Compound & Symmetry & System & Theory & Result & experiment \\
\hline
3C-silicon carbide & F-43m & carriers: holes, per-atom: 0.05 & r²SCAN & r2SCAN-calculated critical temperature for superconductivity at a hole doping level of 0.05 per atom 0.2 K; superconducting Tc from an anisotropic r2SCAN calculation at a hole concentration of 0.05 per atom 0.2 K; r2SCAN λep at a hole doping of 0.05 h⁺/atom 0.29; logarithmic average phonon frequency ω_log at 0.05 holes per atom in r2SCAN 61.7 meV & SiC (3C, F-43m): superconducting temperature 1.4 K (heavily boron-doped bulk, effective B concentration above 1e21 cm-3, approximate) \\
BiRbF4 & Ama2 & - & r²SCAN & high-frequency dielectric constant ε∞ (r2SCAN) 2.36 & - \\
NbTi7N8SBr7 & P4mm & - & r²SCAN & enthalpy of formation -1.5 eV atom⁻¹ & - \\
TiHfN2 & I4_1/amd & spin-orbit: if heavy & Eliashberg theory (on r2SCAN's linear response, with PBEsol's spin-orbit correction) & superconducting critical temperature Tc from the isotropic Eliashberg equations 15.2 K; anisotropic Migdal–Eliashberg critical temperature Tc (r²SCAN, SOC-corrected where applicable) 15.5 K; total EPC strength 0.98; α²F-weighted log-average phonon energy from r2SCAN, including any correction for SOC 23.8 meV; Sommerfeld coefficient γ (r2SCAN, SOC-corrected where applicable) 7.10 mJ/(mol K²); intrinsic London penetration depth from r²SCAN, with any correction for spin-orbit coupling 38 nm & - \\